formula, space group, functional, result
Ca2GaAl2, C2/m, r²SCAN, Ca 3d partial density of states at the Fermi level per eV per Ca atom 0.31; Ga 4s partial density of states at the Fermi level per eV per Ga atom 0.019; Ga 4p partial density of states at the Fermi level per eV per Ga atom 0.22; Al 3p partial density of states at the Fermi level per eV per Al atom 0.41
Mg14CrVO16, Pmmm, r²SCAN+U, electron effective mass 3.80 m0
HfRh3Zn2, P-3m1, r²SCAN, mean Bader charge on hafnium atoms 1.74 e; mean Bader charge on rhodium atoms -0.82 e; mean Bader charge on zinc atoms 0.35 e
YbSb2O4Cl, P4/mmm, r²SCAN, mean Bader charge on ytterbium atoms 2.18 e; mean Bader charge on antimony atoms 1.96 e; mean Bader charge on oxygen atoms -1.34 e; mean Bader charge on chlorine atoms -0.74 e
LiInMo2O8, C2/c, r²SCAN, C46 -5.2 GPa
CaPd5In2, Immm, r²SCAN, interband imaginary permittivity ε″ at 0.5 eV 81; interband imaginary permittivity ε″ at 0.75 eV 42; interband imaginary permittivity ε″ at 1 eV 25; interband imaginary permittivity ε″ at 1.25 eV 23; interband imaginary permittivity ε″ at 1.5 eV 25; interband imaginary permittivity ε″ at 2 eV 19
SrGeS2, Pm, r²SCAN shifted to the HSE06 gap, refractive index extrapolated to infinite wavelength 2.79; clamped-ion dielectric permittivity ε(∞) 7.81; real part of the complex refractive index at 589 nm 3.12; long-wavelength birefringence 0.524; Δn(589 nm) 1.024; direct absorption edge (α = 1 μm⁻¹) 1.42 eV
CsTbS2, R-3m, r²SCAN+rVV10, Cs 5p orbital occupancy per atom 6.0; mean energy of the filled cesium 5p states measured from the valence band edge -7.97 eV; Tb 5d orbital occupancy per atom 1.8; S 3p orbital occupancy per atom 4.9; mean energy of the filled sulfur 3p states measured from the valence band edge -1.37 eV
Li2AgPaSe4, P2/m, r²SCAN, hole mass along an axis tilted 14° from [10−1] 0.24 m0; hole mass along an axis tilted 12° from [101] 0.80 m0; hole effective mass along the b axis 1.2 m0
Ag2ZrBr6, R-3, r²SCAN+rVV10, nearest-neighbour Zr–Br distance 2.65 angstrom; nearest-neighbour Ag–Br distance 2.80 angstrom
Fe5Ni, Cmmm, r²SCAN, zz component of the Ni electric-field-gradient tensor in its principal axis system 0.46 ×10²¹ V/m²; EFG asymmetry parameter η at the Ni site 0.89; absolute value of eQV_zz/h at the nickel nucleus 1.80 MHz; frequency of the uppermost Ni NQR line 1.01 MHz
V2Cr3Ge, P6_3/mmc, r²SCAN, "color coordinate L* 82; CIELAB a* (+ red, − green) 1; b* -2; CIE 1976 a,b chroma 2"